First-principles data

defect-free In–O bond near the amorphous Al₂O₃/bixbyite In₂O₃(001) heterointerface, 0.6 Å into the bixbyite In2O3 from interface 2, total charge 0, reaction: In-O + H2O → In-OH + H-O by RPBE (remark: one path at one site in one model; not checked against measurements) → activation energy for the reverse reaction, Ea,r 0.28 eV
Cl in place of one Pd atom 2.3 Å below the Pd(111) surface by BEEF-vdW on rescaled rev-vdW-DF2 geometries (remark: the same calculation in rev-vdW-DF2 missed its lab check on pure metals) → ΔE for host + HCl(g) → host with Cl replacing one Pd + ½ H₂(g) + Pd(s) 2.06 eV, solute segregation energy (zero at the corresponding site 4.5 Å deep, negative where this site is more stable) 0.02 eV
silicon dangling bond with two Si neighbors and one O neighbor, near the interface of a HfO₂/SiO₂ bilayer on Si(001), 0.6 Å into the Si from interface 1, the upper (001) face of Si against SiO2, total charge 0, reaction: Si• + H2S → Si-SH + H by HSE06 + transition-state theory with a kT/h prefactor (remark: one path at one site in one model; the released atom ends up bonded, not free; more than one step, with one saddle converged; not checked against measurements) → lg(kf/s⁻¹), ZPE-corrected, at 125 °C 9.0, lg(kf/s⁻¹), ZPE-corrected, at 400 °C 10.8, base-10 logarithm of the reverse rate constant (s⁻¹) including zero-point energy at 125 °C -3.8, base-10 logarithm of the reverse rate constant (s⁻¹) including zero-point energy at 400 °C 3.3
zinc-blende gallium monoarsenide in F4̄3m, F_{As}, zero net charge, vacancy-interstitial-type complex with fluorine off-center, concentration 1x10^20 cm^-3 by r2SCAN + T-matrix and Boltzmann transport (remark: this method missed its lab check) → mean phonon-defect scattering rate τ⁻¹ at a frequency of 0.5 THz 0.12 ns⁻¹, mean phonon-defect scattering rate τ⁻¹ at a frequency of 1 THz 2.3 ns⁻¹, mean phonon-defect scattering rate τ⁻¹ at a frequency of 1.5 THz 24 ns⁻¹, mean phonon-defect scattering rate τ⁻¹ at a frequency of 2 THz 61 ns⁻¹, mean phonon-defect scattering rate τ⁻¹ at a frequency of 3 THz 82 ns⁻¹, mean phonon-defect scattering rate τ⁻¹ at a frequency of 4 THz 130 ns⁻¹